DFT results

With r²SCAN, we obtain for Se on Si's site near the interface of SiO2 on Si(001) (3.7 Å into the Si from interface 1) (remark: one site in one model; shallow levels aren't counted) a stable charge with the Fermi level at the VBM of Si of 2 e and a stable charge with the Fermi level at the CBM of Si of 0.00 e. With HSE06, we obtain for In on Si's site near the interface of Si4O5N2 on Si(001) (3.4 Å into the Si from interface 1) (remark: one site in one model; shallow levels aren't counted) a stable charge with the Fermi level at the VBM of Si of 0.00 e and a stable charge with the Fermi level at the CBM of Si of -1 e. With r²SCAN, we obtain for an O vacancy near the interface of HfSiO4 on Si(001) (7.4 Å into the amorphous HfSiO4 from interface 2, the lower (001) face of Si against HfSiO4, at a site bonded to 1 Hf + 1 Si) (remark: one site in one model; shallow levels aren't counted; a lower structure may be missing) a stable charge with the Fermi level at the VBM of Si of 2 e and a stable charge with the Fermi level at the CBM of Si of 0.00 e.